Simulation summary

Formula, Space group, System, Theory, Remark, Result
"hydroxylated m-ZrO2(-111), bridging OH coverage 4.5 nm⁻²", -, "reaction O-H* + MoO2Cl2 → O-MoO2Cl* + HCl at a full inhibitor layer of acetylacetone (enol) (bound by Hacac + OH* → C5H7O2* + H2O; 3.0 per nm²), at a gas pressure of 10 Pa, in a 1.33 nm² simulation cell", transition-state theory on rev-vdW-DF2//r²SCAN+rVV10, not checked against measurements; with estimated vibrations, "Arrhenius activation energy referenced to the adsorbed state at 400 °C 1.08 eV; lg(k/s⁻¹) for the reaction starting from the adsorbed state, 400 °C 5.1; lg(k_rev/s⁻¹), T = 400 °C 5.5; E_a,des of the gaseous product at 400 °C (Arrhenius) 0.39 eV; log10 of the rate coefficient for desorption of the gaseous product in s⁻¹ at 400 °C 12.3; log10 of the reactive sticking probability at 400 °C -10.1"
thermal ALD cycle RuOF4 / purge / HCOOH / purge for Ru on Ru(0001), -, "doses: 10 Pa for 2 s then 100 Pa for 10 s, with 5 s purges", a mean-field microkinetic model on rev-vdW-DF2 (worse than guessing on published processes), this model missed its lab check; by-products leave only because the model's crowding weakens their binding; self-limited growth, net per-cycle Ru growth at 400 °C 0.41 atoms/nm²
Ti2PbC MAX phase, -, -, r²SCAN + Boltzmann transport, this method missed its lab check, "EMFP at 295 K, ∥ a (ρλ product / phonon-limited resistivity) 6.54 nm; λ_c at 295 K, electron mean free path from (ρλ)_c/ρ_ph,c 6.20 nm; current-weighted electron MFP along a at 295 K 7.13 nm; current-weighted electron mean free path along the c axis at 295 K 6.71 nm"
gas-phase reaction NCCHO → HCN + CO, -, -, transition-state theory on ωB97M-V//PBE0-D3(BJ) with Lindemann falloff, this method missed its lab check on main-group rates, log10 of the pressure-dependent rate constant in s⁻¹ at 300 °C and 100 Pa of N2 -11.4
glassy In2O3, -, "In atom (neighbours O at 2.15, 2.18, 2.19 and 2.42 Å; H at 1.80 Å; nearest metal In at 3.19 Å; 1.8 Å from the defect) at an O vacancy holding two H (charge +2; as one H on metal and a hydroxyl; the missing O was bonded to 4 In; nearest metals In at 2.0 Å, In at 2.3 Å, In at 2.4 Å, In at 3.0 Å and In at 3.7 Å)", r²SCAN ΔSCF, "not checked against measurements; a learned potential made the glass; without the cell's charged background, about 0.2 eV higher per unit of positive charge", core-electron binding energy shift ΔCEBE of In 3d from the In mean in the defect-free film 0.32 eV
"amorphous Si3N4 film surface with NH2 and NH site densities of 4.3 and 4.3 nm⁻², respectively", -, "reaction NH2* + APTES → C9H22NO3Si* + NH3 (APTES = (3-aminopropyl)triethoxysilane), 1.16 nm² supercell", r²SCAN+rVV10, not checked against measurements; its edge-sharing tetrahedra may be unusually reactive; one patch of a glass that a learned potential made; the slab has a lower form, adsorbed-product state energy with respect to the isolated reactants -1.28 eV; E(separated products) − E(separated reactants) -0.78 eV; gaseous product desorption energy 0.50 eV
α-cristobalite SiO2(101) terminated by 4.9 non-geminal single silanol groups per nm², -, "reaction O-H* + SiMe3Cl + NH3 → O-SiMe3* + NH3·HCl (first ligand exchange), 1.63 nm² surface cell", HSE06-D3(BJ)//r²SCAN+rVV10, r2SCAN+rVV10 missed its lab check on barriers; a higher saddle may lie on the way; the saddle covers only a later part of the step, ΔE‡ (from the start of the path) 1.17 eV; apparent activation energy (TS relative to the separated reactants) -0.54 eV; reverse barrier from the adsorbed products 1.27 eV
one Ti atom on free-standing pristine monolayer 1T-ZrS2, -, -, r²SCAN+rVV10, this method missed its lab check; may not be converged, "binding energy at the most stable site, relative to the free atom (positive = bound) 4.59 eV; penetration transition-state energy vs. free atom -1.70 eV; lowest-energy-site energy with respect to bulk titanium 0.28 eV; energy change on moving one Ti atom from the bulk to the transition state for crossing the sheet 3.17 eV"
trisilylamine adsorbed on a free monolayer of MoS2, -, "undissociated, 0.72 molecules/nm²", RPBE-D3//r²SCAN+rVV10, not checked against measurements, adsorbate binding energy E_b (more negative = stronger binding) -0.58 eV
Pca2₁ HfO2 with Gd on 3.12% and Nb on 3.12% of the cation sites, -, "fully relaxed, one Hf30GdNbO64 special quasirandom structure (SQS), single-domain, x_1 along the long axis and x_3 along P, with P referenced to fluorite", DFT (PBEsol), not checked against measurements, stiffness coefficient C11 379 GPa; stiffness coefficient C22 392 GPa; stiffness coefficient C33 380 GPa; stiffness coefficient C23 130 GPa; stiffness coefficient C13 115 GPa; stiffness coefficient C12 149 GPa
"HfO2:Ta,N (P21/c monoclinic) with 3.12% cation-site Ta and 1.56% anion-site N", -, "zero stress, one Hf31TaO63N special quasirandom structure (SQS)", r²SCAN+rVV10, not checked against measurements, mean high-frequency relative permittivity 4.66
clean (111) surface of rhodium, -, "surface Rh atom (bonded to 9 Rh, and to O of the adsorbate; 0.1 Å above the adsorbate-free surface's top heavy atom; one of 3 alike) beside adsorbed atomic O, coverage = 1.01/nm2", r²SCAN on r²SCAN+rVV10 geometries, -, "ground-state Bader charge of Rh 0.19 e; Bader charge on core-ionised Rh, counting the hole's positive charge 0.05 e"
reaction Al(CH3CH(CH2)CH3)2(CH3)* → Al(CH3CH(CH2)CH3)(CH3)* + CH3CH(CH2)CH3* on Al-terminated Al3Ta(110), -, -, RPBE//rev-vdW-DF2, a bond is so stretched that an adsorbate may be little more than its pieces; the saddle has no imaginary mode on a rigid slab; the path may not begin at the reactant's pose, "E_TS − E_IS, with the adsorbed reactant as initial state 0.21 eV"
monoclinic hafnium dioxide, "P21/c, monoclinic", "Cu interstitial defect (Cu_i), total magnetic moment 1 μB for q = +2 and 0 μB for q = +1", HISS, this method missed its lab check, double donor level (+/2+) above E_v 2.99 eV; double donor level (+/2+) below E_c 3.58 eV
Fe + La system (two neutral atoms in free space), -, "lowest state found, positive when the dipole vector (− to +) points toward La", scalar-relativistic r²SCAN, -, net electric dipole at a pair distance of 0.7 Å -1.02 D; net electric dipole at a pair distance of 0.8 Å -1.27 D; net electric dipole at a pair distance of 0.9 Å -0.34 D; net electric dipole at a pair distance of 1 Å 1.06 D; net electric dipole at a pair distance of 1.1 Å 2.44 D; net electric dipole at a pair distance of 1.2 Å 3.33 D
Hf-on-Zn substitutional defect near the amorphous HfO2/amorphous InGaZn4O7 heterointerface, -, 2.1 angstroms inside the InGaZn4O7 (amorphous) from interface 1, TASK, one site in one model; shallow levels aren't counted, stable charge state across the a-InGaZn4O7 band gap 2 e